Calculated properties

crystal  symmetry  system  theory  remark  spacing of the Ga-Ga neighbours stretched most by the load at 4.4% strain in tension [Å]  spacing of the Ga-Ga neighbours stretched most by the load at 5% strain in tension [Å]  spacing of the Ga-Ga neighbours stretched most by the load at 5.6% strain in tension [Å]  spacing of the Ga-Ga neighbours stretched most by the load at 6.2% strain in tension [Å]  spacing of the Ga-Ga neighbours stretched most by the load at 6.7% strain in tension [Å]  spacing of the Ga-Ga neighbours stretched most by the load at 7.5% strain in tension [Å]
GaS  P63/mmc  β-GaS-type structure, in tension along [0001], other stresses relaxed  r²SCAN+rVV10  the structure may change to another form before the highest stress  2.446  2.447  2.447  2.448  2.448  2.448